Computed values

Au-In compound AuIn<sub>2</sub> (space group Fm-3m, no. 225), (111)-oriented surface, 7.5 Å film; DFT (PBEsol); work function φ 4.0 eV